[r²SCAN] Ti at the Σ3 (110) twist grain boundary in bcc Mo, substituting for Mo, 1.19 solute atoms per nm² (remark: the solute's site lies off the boundary plane): minimum Ti-Mo distance = 2.72 Å, Bader-analysis charge state of the titanium solute (negative = electrons gained) = 1.21 e, grain boundary expansion relative to the clean boundary, measured along the boundary normal = 0.00 Å